{"compound": "the gas-phase abstraction Ni(dmap)2 + CH3 → Ni(CH3N(CH3)CHCH(CH3)O)(dmap) + CH4", "system": "dmap: 1-dimethylamino-2-propoxide", "method": "ωB97X-D3(BJ) (ωB97X-V for some structures)", "remark": "spin-contaminated", "ΔS of reaction at 1 bar and 298 K [J/(mol K)]": 30.7, "change in zero-point energy on reaction [kJ/mol]": -2.3}
{"compound": "gas-phase oxidative addition Rh(EtCp) + HI → RhH(EtCp)I", "method": "ωB97X-D3(BJ)", "ΔS of reaction at 1 bar and 298 K [J/(mol K)]": -163.5, "change in zero-point energy on reaction [kJ/mol]": 12.7}